First-principles data

With r2SCAN+rVV10, we obtain for the reaction SiH4(g) + Cl* → H* + SiH3Cl(g) (exchange with a surface group; the two bonds swap partners) at a surface Si atom on Cl-covered Si(001)-2×1, strained by −3.0% in its plane (2.22 nm² cell) a R(H-Si) in the transition-state geometry, new bond of 1.62 Å, a R(Si-Cl) in the transition-state geometry, new bond of 2.39 Å, a d(H–Si) at the TS (bond cleaved) of 1.74 Å, a d(Si–Cl) at the TS (bond cleaved) of 2.38 Å and a lower-bound estimate of the transition structure's imaginary frequency of 319 cm^-1.
With r2SCAN+rVV10, we obtain for the reaction SiH4(g) + Cl* → H* + SiH3Cl(g) (exchange with a surface group; the two bonds swap partners) at a surface Si atom on Si₀.₇₅Ge₀.₂₅(001) 2×1, Cl-covered, strained to Si, −1.0% (2.36 nm² surface cell) (remark: one random arrangement of the alloy) a R(H-Si) in the transition-state geometry, new bond of 1.62 Å, a R(Si-Cl) in the transition-state geometry, new bond of 2.45 Å, a d(H–Si) at the TS (bond cleaved) of 1.73 Å, a d(Si–Cl) at the TS (bond cleaved) of 2.39 Å and a lower-bound estimate of the transition structure's imaginary frequency of 315 cm^-1.
With r2SCAN+rVV10, we obtain for the reaction SiH2* → SiH* + H* (decomposition of an adsorbed fragment; the group's H moves to a surface Si atom that is two bonds from its site) bridging the two atoms of one dimer (Si and Si) on otherwise clean Si0.5Ge0.5(001)-2×1, strained to the lattice of Si (−2.0%) (2.36 nm² cell) (remark: one random arrangement of the alloy) a R(H-Si) in the transition-state geometry, new bond of 1.72 Å, a d(Si–H) at the TS (bond cleaved) of 1.79 Å and a lower-bound estimate of the transition structure's imaginary frequency of 282 cm^-1.